First-principles data

crystal  case  functional  remark  transition-state level, with the zero of energy at the separated reactants [eV]
clean molybdenum (110) surface  reaction MoO2Cl2 → MoO2Cl* + Cl* at a full inhibitor layer of 3-hexyne (bound by hexyne → C6H9* + ½ H2; 3.3 per nm²), lateral cell area: 1.54 nm²  r2SCAN+rVV10  not checked against measurements; the top may be a constrained point on the way into the layer  -0.31